Calculated properties

inward diffusion of H at the Ir(111) surface, the most weakly bound atom of an adsorbed layer of 15.5 H atoms/nm² (9 per cell), with the others left on the surface, from its most stable site up to 2.15 Å deep to that 2.15 to 4.3 Å deep by BEEF-vdW on rescaled rev-vdW-DF2 geometries (remark: not checked against measurements) => overall energy barrier without zero-point correction 0.52 eV